First-principles data

At the HSE06 level, an oxygen divacancy in m-zirconium oxide (ground-state configuration in each charge state) (remark: not checked against measurements) shows a defect relaxation volume for q = 0 of -1.0 Å^3, a dE_f/dε for biaxial strain in the (001) plane, tension positive, q = 0 of -26 meV/% and a strain coefficient of the formation energy for uniaxial stress along [100], tension positive, charge state q = 0 of -4 meV/%.
At the DD-r2SCAN level, substitutional Sb on the N site in β-trisilicon tetranitride (ground-state configuration in each charge state) (remark: not checked against measurements) shows a defect relaxation volume in charge state +2 at E_F = E_VBM of 20.1 Å^3, a V_rel (q = +2, E_F = CBM) of 24.6 Å^3, a formation energy shift per percent of tensile biaxial (001) strain, q = +2, at E_F = E_V of -882 meV/% and a linear coefficient of E_f(ε) for uniaxial stress in the [100] direction, ε > 0 in tension, charge state +2, ε_F at the VBM of -254 meV/%.
According to r2SCAN, interstitial P in Al3Sc (scandium trialuminide) (space group Pm-3m) (ground-state configuration, 5 Al and 4 Sc around P, matrix Al forced out of lattice positions) (remark: rough, from a coarse k-mesh) has a trace of the relaxation volume tensor of 20.7 Å^3.
At the r2SCAN level, the Ca self-interstitial in CaSi (calcium monosilicide) (space group Cmcm) shows a relaxation volume V_rel calculated with a supercell of 192 lattice sites of 22.8 Å^3, a d_min(defect–Si) of 2.73 Å and a QTAIM charge of the Ca defect atom of 1.00 e.